Calculated properties

crystal; symmetry; case; theory; remark; result
trigonal La-Co-Sn compound La₉Co₂Sn₃; #164; -; SG4; -; electronic density of states near the Fermi level (within about 0.4 eV) 0.898 states/eV per atom
trigonal SrCuO₆I; #149; neutral I self-interstitial (Iᵢ), 27-atom cell; HSE06; -; largest displacement of a host atom 0.799 Å
orthorhombic Zn₆Hg₂S₆TeSe; #44; -; AK13; -; calculated band gap 1.73 eV
tetragonal Mn-Ru-Ga compound MnRu₅Ga₄; #123; (101) surface, 11.7 Å film; r²SCAN; doubtful; γ_surf 2.46 J/m2